Computed values

Calculations on C$_{12}$H$_{6}$O$_{4}$S$_{4}$ (P2$_{1}$/c) with r²SCAN+rVV10 yield an electron density of states mass of 4.3 m_e, an effective density of conduction states at 300 K of 2.2e+20 per cm³, a distance to the next conduction band of 0.00 eV, a hole mass of 1.3 m_e, a hole density of states mass of 1.8 m_e and an effective density of valence states at 300 K of 6.2e+19 per cm³.
With r²SCAN+rVV10, we obtain for PdKCsS$_{2}$ (Imm2) an energy above hull of 31 meV/atom, a cohesive energy of 3.52 eV/atom and a density of 4.29 g/cm³.
Calculations on VNbO$_{4}$ (P2$_{1}$/c) with r²SCAN+U yield a field gradient Vzz (Nb) of -4.38 ×10²¹ V/m², a field gradient's asymmetry (Nb) of 0.40, a quadrupole coupling size (Nb) of 33.9 MHz, a highest NQR line (Nb) of 5.58 MHz, a field gradient Vzz (V) of -6.35 ×10²¹ V/m² and a field gradient's asymmetry (V) of 0.96.
With r2SCAN, we obtain for Ta$_{2}$Ti$_{2}$Cu$_{3}$O$_{12}$ (C2/m) a distance to the next valence band of its spin of 0.00 eV.